Simulation summary

crystal & space group & theory & remark & m$_{e}$* [m₀] \\
\hline
rhombohedral F6 Fe1 Li1 & R-3 & AK13 & doubtful & 8.36 \\
B2Al2NAs3 & C2 & r2SCAN & - & 0.26 \\
rhombohedral Mg1 Pb2 Te4 Zn1 & R3m & HSE06 & - & 0.50 \\
monoclinic Bi1 Sb3 Se4 Te2 & Pm & HSE06+D3(BJ) & - & 0.11 \\
monoclinic Br3 H3 S3 Ti1 Zr2 & Cm & rSCAN & - & 1.38 \\
monoclinic Cd1 Mg2 O4 Zn1 & Cm & PBEsol & - & 0.23 \\
triclinic Al2 Ca2 Ga2 S5 Se3 & P1 & HSE06 & doubtful & 0.48 \\
tetragonal Be1 Cd1 Se2 & I-42d & PBEsol & - & 0.16 \\
tetragonal As1 Ba2 K2 P1 & P-4m2 & PBEsol & - & 0.25 \\
tetragonal Ba1 Li2 O4 Si1 & I-42m & TASK & doubtful & 1.01 \\
monoclinic Mo3 S3 Se1 Te2 & Cm & r²SCAN+D3(BJ) & - & 0.76 \\
La4Se5S & Pm & r2SCAN & - & 0.54 \\